Computed values

compound & symmetry & system & functional & result & observed \\
\hline
Sn2O3 & P21/c & - & HSE06 & theoretical smallest valence-to-conduction band separation at the same k-point 2.65 eV; mass density 6.18 g/cc; energy relative to competing phases 10 meV atom⁻¹ & - \\
PbPo & Fm-3m & - & r2SCAN & mass density 9.33 g/cc; energy relative to competing phases -159 meV atom⁻¹; cohesion energy 2.85 eV atom⁻¹ & density 9.6 g/cm³ (halite) \\
CsNdZnTe3 & Cmcm & - & r2SCAN+rVV10 & G 12.5 GPa; modulus of elasticity in tension 31.4 GPa & - \\
orthorhombic NbI₂Cl₂ & Immm & - & perturbation theory (r2SCAN) & AMSET input high-frequency relative permittivity 5.9 & - \\
rhombohedral Ba₈Pt₃Ag & R3̄m & - & rev-vdW-DF2 & formation energy -0.55 eV atom⁻¹ & - \\
trigonal Li₂SnN₂ & P3̄m1 & - & HSE06 & formation energy -0.26 eV atom⁻¹ & - \\
tetragonal RbHI₂ & I4/mcm & - & r2SCAN & G 5 GPa; modulus of elasticity in tension 14 GPa & - \\
tetragonal MgIr₂Si₂ & I4/mmm & (001) surface & r2SCAN & vacuum work function 3.42 eV & - \\
ZnSiAsP & I212121 & - & HSEsol & theoretical electronic band gap 1.73 eV & - \\
tetragonal Sc₄O & I4₁/amd & - & r2SCAN+rVV10 & G 38 GPa; modulus of elasticity in tension 98 GPa & - \\
Mg2NbN3 & Cmc21 & - & r2SCAN & theoretical electronic band gap 3.06 eV & - \\
scheelite strontium tungstate & - & - & r2SCAN & electronic dielectric permittivity εel (r2SCAN meta-GGA) 3.34 & - \\
tetragonal La₂InGe₂ & P4/mbm & (301) surface & r2SCAN+rVV10 & vacuum work function 3.39 eV & - \\
Ta2MoS6 & Cm & - & optB86b-vdW & formation energy -1.06 eV atom⁻¹ & - \\
cubic strontium manganite & - & - & r2SCAN & formation energy -2.59 eV atom⁻¹ & - \\
tetragonal MgInGaTe₄ & I4̄ & - & Boltzmann equation in r2SCAN & coherence fraction κC/(κP + κC) at 300 K from r2SCAN BTE calculations 1.00 %; r2SCAN Boltzmann-transport lattice thermal conductivity anisotropy (highest/lowest direction) at 300 K 1.11; minimum over directions of the lattice thermal conductivity κl at 300 K from r2SCAN Boltzmann transport 3.53 W/(m K); r2SCAN average phonon linewidth-to-frequency ratio at 300 K 1.0 %; average κL (r2SCAN, 300 K) 3.65 W/(m K) & - \\